1. the fourth intermediate in the aqueous cleavage of the Zr-O bond of Zr(OH)3-OZr(OH)3 (a cluster model of ZrO2) by HF2⁻, 3 further explicit waters, etchant at 1 mol/L, a path on which the metal first binds the new group; at this point: with the bond whole and a new group other than water on the metal: B3LYP-D4/C-PCM Zr-O bond distance (bond to the leaving group) 2.506 angstrom
2. the gas-phase dissociation SiMe3(OCH2CF3) → SiMe3 + OCH2CF3: ωB97M-V//ωB97X-D3(BJ) (remark: not checked against measurements) bond dissociation energy at 0 K 5.21 eV
3. a C dangling bond (backed by three Si) near the interface of SiO2 on 4H-SiC(11-20), 0.9 Å into the 4H-SiC from interface 1: HISS (remark: one site in one model; the same calculation in HSE06 failed its lab check) effective Hubbard correlation energy U of the defect at charge 0 2.42 eV
4. 2-dimethylaminoethanol adsorbed on α-cristobalite SiO2(101) with 4.9 single silanols per nm², coverage 0.61 per nm², intact: r2SCAN+rVV10 shortest donor-H-to-acceptor distance in O-H···N hydrogen bonds from the surface 1.52 angstrom, largest change in O-H bond length on adsorption 0.019 angstrom, largest change in C-O bond length on adsorption 0.016 angstrom, largest change in C-N bond length on adsorption 0.013 angstrom